First-principles data

garnet-type Sr3Y2Ge3O12 by DFT-r2SCAN -> EFG V_zz (Ge) -4.16 ×10²¹ V/m², EFG asymmetry parameter η at the Ge site 0.00, absolute value of the nuclear quadrupole coupling constant of germanium 19.7 MHz, Ge NQR frequency ν_NQR (highest line) 3.28 MHz, EFG V_zz (O) 9.61 ×10²¹ V/m², EFG asymmetry parameter η at the O site 0.12
barium magnesium osmium hydride BaMg2OsH8 [P4_2/mmc, no. 131] by DFT-r2SCAN -> EFG V_zz (Ba) -8.50 ×10²¹ V/m², EFG asymmetry parameter η at the Ba site 0.10, absolute value of the nuclear quadrupole coupling constant of barium 48.5 MHz, Ba NQR frequency ν_NQR (highest line) 24.3 MHz, EFG V_zz (Mg) 1.45 ×10²¹ V/m², EFG asymmetry parameter η at the Mg site 0.37